Simulation summary

We ran r2SCAN+rVV10 shifted to the HSE06 gap on Rb2NaGaAs2 (space group Ibam, orthorhombic) and found that its refractive index at 589 nm (along a) is 3.17, its refractive index at 589 nm (along b) is 3.26 and its refractive index at 589 nm (along c) is 3.39.